Computed values

compound	space group	case	method	remark	result
Ta3Sn	Pm-3n	Hf substituting for Ta, 1 in 24	r2SCAN meta-GGA	-	DOS near EF (about ±0.4 eV) 0.943 states/eV per atom
GaInPSb	P3m1	Sn atom occupying an In lattice site, 25% Sn substitution	r2SCAN meta-GGA	-	DOS near EF (about ±0.4 eV) 0.249 states/eV per atom
Mo2SSe3	Pmm2	neutral Se vacancy (site 3 of 3), 48-atom cell	GFN1-xTB (tight binding)	doubtful: it relaxed to a cell whose proportions differ from the given one's by over 8%	computed width of the largest electronic gap close to EF 0.797 eV; computed electronic gap between occupied and empty levels 0.797 eV
(001) CoY3 surface	Pnma	film thickness 15.4 Å	r2SCAN+rVV10	-	work function Φ 3.44 eV